Computed values

| Compound | Symmetry | System | Theory | Remark | Result |
|---|---|---|---|---|---|
| La2NpO4S | P4/mmm | - | r²SCAN+U | - | bulk modulus B 105 GPa |
| KCaVO4 | P-1 | - | HSE06 | - | volume 16.9 Å^3/atom |
| Ti6PdAs | Pm-3 | - | r²SCAN | - | crystallographic density D_x 6.12 g/cm³; energy relative to competing phases 70 meV atom⁻¹; crystal binding energy relative to isolated atoms 4.84 eV per atom; N(E_F) 0.72 per eV per atom |
| GdAu3O6 | P-3m1 | - | r²SCAN | the magnetic order is undecided | maximum on-site magnetic moment 6.86 μB; net magnetization 0.57 T; energy gain of the FM state over the most stable alternative spin configuration 0.0 meV per magnetic atom |
| Cs3BaBiZrTe3 | P2_1/c | - | r²SCAN | - | net magnetization 0.00 Bohr magnetons per atom |
| ScHfN2 | P4/mmm | - | r²SCAN | - | volume 11.4 Å^3/atom |
| ScZr2 | Immm | - | r²SCAN | - | crystallographic density D_x 5.33 g/cm³; energy relative to competing phases 72 meV atom⁻¹; crystal binding energy relative to isolated atoms 5.08 eV per atom; N(E_F) 1.32 per eV per atom |
| Cs4Al2O4(O2) | P-1 | - | r²SCAN | - | net magnetization 0.00 Bohr magnetons per atom |
| Sr3Mg3Mn2Pt4O18 | C2/m | - | r²SCAN | the magnetic order is undecided | maximum on-site magnetic moment 2.63 μB; net magnetization 0.17 T; energy gain of the FM state over the most stable alternative spin configuration -1 meV per magnetic atom |
| Ni5Si3 | Amm2 | - | r²SCAN | - | root-mean-square Fermi speed ⟨v_F²⟩^(1/2) 4.31 10⁵ m/s; ω_p (E ∥ a) 4.53 eV; plasma frequency along the b axis 3.82 eV; c-axis plasma frequency 4.64 eV |
| LiBiS2(210) surface | Fd-3m | - | r²SCAN | - | E_surf 0.37 J m⁻² |
| K7Ba5Cu7O12 | Amm2 | - | r²SCAN+U | - | elastic shear modulus 23 GPa; Young's modulus E 59 GPa |
| Ga11Ti2V11O48 | P1 | - | r²SCAN with the gap of HSE06, with independent particles | - | optical constant k of the film at 193 nm 1.21; Re(ñ) of the film at 193 nm 2.18 |
| La2O2(O2) | Immm | - | r²SCAN | - | bulk modulus B 98 GPa |
| Ra8Hg4Sn3Bi | Pm-3m | - | GGA-PBEsol | - | elastic shear modulus 14 GPa; Young's modulus E 36 GPa |
| Cs2NaP3O9 | P213 | - | r²SCAN | - | calculated smallest valence-to-conduction band separation at the same k-point 5.87 eV |
| TaW5 | Cmmm | - | r²SCAN | - | crystallographic density D_x 18.81 g/cm³; energy relative to competing phases -6 meV atom⁻¹; crystal binding energy relative to isolated atoms 8.04 eV per atom; N(E_F) 0.34 per eV per atom |
| RbNaMgBr2Cl2 | Pmc2_1 | - | r²SCAN | - | volume 27.2 Å^3/atom |
| Ta2Mo4C3N3 | P-62m | spin-orbit: if heavy | the bands' velocities (r²SCAN, with PBEsol's spin-orbit correction) | - | unscreened free-carrier plasma energy (r2SCAN meta-GGA, any SOC correction included) 2.92 eV |
| Lu2PtTe | R-3m | - | r²SCAN, from the optical spectrum | - | conduction-electron plasma energy 3.32 eV |
| Sr3V3Mo4S14F3 | Pm | spin polarisation off | r²SCAN | - | heat of formation -1.68 eV per atom |
| HfTeSe2 | P2_1/m | - | HSE06 | - | calculated band gap E_g 0.00 eV |
| TiCrSi4 | F222 | - | r²SCAN | - | heat of formation -0.31 eV per atom |
| Bi4As3Se | Pm | - | the bands' velocities (r²SCAN, with PBEsol's spin-orbit correction) | - | unscreened free-carrier plasma energy (r2SCAN meta-GGA, any SOC correction included) 3.59 eV |
| LiY2AlB8 | Amm2 | - | r²SCAN | - | bulk modulus B 171 GPa |
| Zr2CdC | R-3m | - | GGA-PBEsol | - | net magnetization 0.00 Bohr magnetons per atom |
| Ge7Se8 | Amm2 | - | an independent-particle absorption spectrum (r²SCAN, shifted to HSE06's gap) | - | calculated blueshift of the optical absorption onset from the electronic band gap 0.35 eV; Δn at 589 nm 1.380; index of refraction at 589 nm 2.82 |
| Y2Be2(BO3)3(OH)·H2O | P1 | - | r²SCAN+rVV10 | - | volume 9.7 Å^3/atom |
| BeAlAsTe | P3m1 | - | r²SCAN | - | bulk modulus B 66 GPa |
| LiBeP | P4/nmm | - | r²SCAN+rVV10 | - | net magnetization 0.00 Bohr magnetons per atom |
| ZnBeVBO6 | C2 | temperature: 300, grain: 20 | Boltzmann equation in the hybrid HSE06 | - | average lattice thermal conductivity at 300 K from the Boltzmann transport equation (HSE06) 11.98 W m-1 K-1; smallest eigenvalue of κ_lat (HSE06, phonon BTE, T = 300 K) 9.89 W m-1 K-1; ratio of largest to smallest principal lattice thermal conductivity at 300 K from the phonon Boltzmann equation at the HSE06 level 1.54; mean frequency-normalised phonon linewidth at 300 K from HSE06 Boltzmann transport 1.49 %; coherence fraction κ_C/κ_L at 300 K (HSE06, BTE) 1.97 %; HSE06 mean lattice thermal conductivity κ_lat at 300 K including boundary scattering in 20 nm grains 3.8 W m-1 K-1 |
| InTeSe | P2_1/c | - | HSE06, with r²SCAN's spin-orbit correction | - | calculated energy gap of the photodiode's absorbing layer 1.33 eV |